Computed values

We ran r2SCAN with a full core hole on an O atom (neighbours Zn at 1.98 Å (which has 4 O), Zn at 2.05 Å (4 O), Zn at 2.05 Å (4 O), In at 2.22 Å (5 O); 2.46 Å from the defect) at an O vacancy (charge +2; the missing O was bonded to 1 In and 3 Zn; nearest metals Zn at 2.2 Å, In at 2.3 Å, Zn at 2.3 Å, Zn at 2.5 Å and Zn at 3.3 Å) in amorphous In-Zn mixed oxide with a molar In-to-Zn ratio of 1:5 (1 eV broadening, energy scale calibrated to ZnO's measured peak) (remark: not checked against measurements; a learned potential made the glass) and found that its O K-edge peak absorption cross section (single peak) is 1.20 Mb. We ran r2SCAN+rVV10 on the band of the Si-O stretch of O bonded to Ru and Si (mixed with the bend of CH bonded to two C and Ru; C-C stretch of CH bonded to two C and Ru; 2 modes per cell) at the reacting site before the step O-Ru(C5H5)* + H2O → O-Ru(OH)* + CpH (earlier: RuCp2 binds at O-H and loses Cp as CpH) on hydroxylated (101) face of α-cristobalite SiO<sub>2</sub> with 4.9 OH nm⁻² present as single silanols (1.6 nm² cell) (remark: not checked against measurements) and found that its absolute IR intensity A per cell (E-field perpendicular to the surface) is 230 km/mol. When Ta(CH<sub>3</sub>O)(NH<sub>2</sub>) adsorbed on the nitrogen-terminated (10-11) face of epsilon-phase TaN is calculated with rev-vdW-DF2, the shortest Ta–N bond length between adsorbate and surface is 2.00 Å, the shortest Ta_ads–Ta_surf distance is 2.81 Å, the shortest N–Ta bond length between adsorbate and surface is 2.18 Å, the C–H bond length in the adsorbate is 1.10 Å, the Ta–O bond length in the adsorbate is 1.89 Å and the C–O bond length in the adsorbate is 1.40 Å. We ran rev-vdW-DF2//r2SCAN+rVV10 on the reaction F* + H* → HF(g) (recombinative desorption) at facing atoms of two dimer rows (Ge-F and Sn-H) on otherwise clean germanium (001)-(2×1) surface (2.56 nm² cell) (remark: not checked against measurements) and found that its overall reaction energy, products separated is 0.62 eV, its energy of reaction to the adsorbed products (desorption not included) is 0.39 eV and its energy required to desorb the gaseous product is 0.24 eV. When the gas-phase protolysis AlH(CH3)2 + CH3C(O)OH → AlH(CH3C(O)O)(CH3) + CH4 is calculated with transition-state theory with Eckart tunneling on ωB97M-V//ωB97X-D3(BJ) (remark: this method missed its lab check on rates; in ωB97M-V at 300 °C it's limited by collisions, so only an upper bound; overstated, as the saddle lies below the reactants), the log₁₀ reaction probability per collision (100 °C, high-pressure limit) is 0.0, the log₁₀ reaction probability per collision (200 °C, high-pressure limit) is 0.0, the log₁₀ reaction probability per collision (300 °C, high-pressure limit) is 0.0 and the log₁₀ reaction probability per collision (400 °C, high-pressure limit) is -0.3. We ran PBEsol ΔSCF on r2SCAN+rVV10 geometries on an F atom (bonded to 2 Zr of the surface) of the adsorbed product of the step WF5* → WF4* + F* (earlier: WF6 dissociates at its bond to F) on clean (-111) face of ZrO<sub>2</sub> in the monoclinic phase (coverage 0.75 per nm²) (remark: its lab check passed, but had no case like this; the product may have lower forms) and found that its F 1s BE (vs. E<sub>vac</sub> of the adsorbate-free surface, one-point calibration to experiment) is 690.04 eV. When an N atom (bonded to 3 Si at 1.71 to 1.79 Å; 4.9 Å from the defect's centre; 0.2 Å into the amorphous Si3N4 from the interface) at interstitial H (charge -1; 0.8 Å into the Si from the interface) in a stack of Si<sub>3</sub>N<sub>4</sub> on (001) silicon is calculated with PBEsol ΔSCF on HSE06 geometries (remark: atoms' shifts narrowly missed their lab check; one small model of the interface), the ΔBE(N 1s) vs. the interior mean of defect-free amorphous Si<sub>3</sub>N<sub>4</sub> is -0.67 eV, the N 1s core-level shift in the initial-state approximation, relative to the average for atoms inside the amorphous Si<sub>3</sub>N<sub>4</sub> in the absence of the defect is -0.31 eV and the core-hole screening part of the nitrogen 1s XPS peak shift from the mean position inside the defect-free amorphous Si<sub>3</sub>N<sub>4</sub> layer is -0.36 eV. When interstitial Ni in 3C-SiC (F-43m) (charge +1, 1 unpaired electron, no free-carrier scattering, 1e20 defects/cm³) is calculated with PBEsol (partly with r2SCAN force constants) + T-matrix and Boltzmann transport (remark: the same calculation in r2SCAN missed its lab check on dopants that give free carriers; the defect's scattering is probably a little low; leaves out scattering by the defect's spin or reorientation; sensitive to a small gap between the defect's levels), the mean defect-induced phonon scattering rate at 2 THz is 0.90 ns⁻¹, the mean defect-induced phonon scattering rate at 3 THz is 100 ns⁻¹, the mean defect-induced phonon scattering rate at 4 THz is 200 ns⁻¹, the mean defect-induced phonon scattering rate at 6 THz is 58 ns⁻¹, the mean defect-induced phonon scattering rate at 8 THz is 87 ns⁻¹ and the mean defect-induced phonon scattering rate at 12 THz is 93 ns⁻¹. We ran PBE0-D3(BJ)//ωB97X-D3(BJ) on the reactant adduct in the vapor-phase ligand-exchange step BBr(CH<sub>3</sub>)<sub>2</sub> + Al(CH<sub>3</sub>)<sub>3</sub> → B(CH<sub>3</sub>)<sub>3</sub> + Al(CH<sub>3</sub>)<sub>2</sub>Br (singlet) (remark: not checked against measurements) and found that its ΔH(298 K) relative to separated reactants is -31.5 kJ mol⁻¹. When the point defect Ar<sub>i</sub> in alpha-MoO<sub>3</sub> (Pnma, No. 62) is calculated with hybrid DFT (HSE06), the nearest-neighbour Ar–O distance, charge state +2 is 2.39 Å, the nearest-neighbour Ar–O distance, charge state 0 is 2.56 Å and the nearest-neighbour Ar–O distance, charge state -1 is 2.60 Å. When Rh(CH<sub>2</sub>CHCH<sub>2</sub>)(CO)<sub>2</sub>* → Rh(CH<sub>2</sub>CHCH)(CO)<sub>2</sub>* + H* on Al/Rh-terminated RhAl(110) with 4.0 preadsorbed C<sub>2</sub>H<sub>5</sub> per nm² (1.01 nm² cell) is calculated with harmonic transition-state theory on RPBE//rev-vdW-DF2 (remark: the layer rearranges into a higher form than its reference, and a lower one may exist; the barrier may be too high, as the path starts above the reactants' lowest state; may be too fast, as any rise to the separated fragments isn't counted; the reactant is unbound in this method, so this means little), the log10 k<sub>fwd</sub> (s⁻¹) at 200 °C is -4.9, the log10 k<sub>fwd</sub> (s⁻¹) at 300 °C is -1.8 and the log10 k<sub>fwd</sub> (s⁻¹) at 400 °C is 0.4. We ran DD-RSH-CAM on the point defect Pd<sub>Si</sub> in Hf1 O4 Si1 (I4<sub>1</sub>/amd, No. 141) and found that its PL band width W(300 K) for hole capture by the -2 state is 0.72 eV. We ran HSE06-D3(BJ)//r2SCAN+rVV10 on the ligand transfer Cl* + BBr3 → Br* + BClBr2, which hands Br to a top Cu atom (originally bonded to 3 Cl) on CuCl(110) surface (1.60 nm² cell) (remark: not checked against measurements; the whole slab distorted, so it may not be the real surface) and found that its adsorption energy before reaction (negative if bound) is -0.72 eV, its reaction energy from the separated reactants to the adsorbed products, before desorption is 0.01 eV and its energy change of reaction at infinite separation of reactants and products, using the lowest-energy form of the surface found is -0.38 eV. We ran optB88-vdW on rev-vdW-DF2 geometries on an ordered monolayer of the alkene C12H7F17 (Si-H* + R-CH=CH2 → Si-CH2CH2R*, R = 1H,1H,2H,2H-perfluorodecyl) on Si(110), with one H on each top Si atom (3.19 molecules per nm², 2 per cell) (remark: not checked against measurements) and found that its SAM formation energy per molecule vs the unfunctionalized surface and gas-phase precursor (negative if exothermic) is -2.53 eV. We ran HSE06-D3(BJ)//r2SCAN+rVV10 with a CCSD(T) cluster correction on the etch step (*C)3CF + F(g) → (*C)2CF2 + *C• (F• breaking the C-C back bond) on diamond(111) with F on all top C atoms, one apiece (0.88 nm² cell) (remark: this method missed its lab check on barriers; its electronic state is in doubt; semilocal DFT tends to lower or remove radicals' barriers) and found that its reverse activation barrier, E<sub>a</sub>,rev is 1.37 eV. When a C atom (in C5H7O2; bonded to O and 2 C; one of 2 alike) of reacted acetylacetone (enol) (split into C5H7O2 (on Al) and H (on O)) on bare α-Al2O3(1-102) (coverage 0.82 per nm²) is calculated with r2SCAN ΔSCF on r2SCAN+rVV10 geometries (remark: not checked against measurements; other products may be lower; less sure, as electrons probably drifted into a level that the hole pulls down), the carbon 1s core-level binding-energy shift relative to C bonded to O and 2 C in gaseous Hacac, C-O 1.25 Å, C-C 1.43 to 1.50 Å is -0.57 eV and the final-state (screening) part of the C 1s shift (relative to C bonded to O and 2 C in gaseous Hacac, C-O 1.25 Å, C-C 1.43 to 1.50 Å) is -1.16 eV.